{"formula": "BaCdZnAs2", "sg": "Pnma", "case": "wavelength: 940, thickness: 600, diameter: 5, bias: 1.2, gap: HSE06, bands: hse06", "xc": "AMSET (on HSE06's bands)", "μe in the photodiode [cm2/V·s]": 69.5, "μh (photodiode) [cm2/V·s]": 55.4}